DFT results

compound; space group; functional; RPA formation energy [eV/atom]; RPA cohesive energy [eV/atom]; measured
hexagonal NbGe₂; P6₂22, no. 180; the RPA on formation and cohesion (on r2SCAN's orbitals); -0.36; 5.26; formation enthalpy = -87.1 kJ/mol (hexagonal, 298 K, derived from disproportionation temperature and thermodynamic data)